Simulation summary

rev-vdW-DF2 predicts that near-surface diffusion of O away from the bulk in Al/Ir-terminated IrAl(110) (least strongly bound atom of the O adlayer (5.9 nm⁻², 3 per cell), from its lowest-energy site within 2.15 Å below the surface to its lowest-energy adsorption site, other adatoms remaining on the surface) (remark: not checked against measurements; metastable, as a structure with another adatom moved lies lower; rough, as the saddle is mainly a motion of other atoms; the saddle leads to a state with another adatom moved) has a zero-point correction to the barrier of -0.02 eV. rev-vdW-DF2 predicts that inward diffusion of O at the Ru(10-10) surface (the most weakly bound atom of an adsorbed layer of 4.3 O atoms/nm² (3 per cell), with the others left on the surface, from its most stable site on the surface to that up to 2.15 Å deep) (remark: not checked against measurements; rough, as the saddle is mainly a motion of other atoms; the saddle leads to a state with another adatom moved) has a zero-point correction to the barrier of -0.02 eV and a rate prefactor (300 °C) of 6.8e+12 s⁻¹.